Computed values

According to RPBE at r²SCAN's lattice, the C–C complex (C(O)–C(O)) in α-Al2O3 (R-3c) (charge +1, C1 symmetry, local vibrational mode: the only one, mainly a stretch of C-C) (remark: its lab check passed, but had no case like this) has a harmonic vibrational wavenumber of 1498 cm^-1.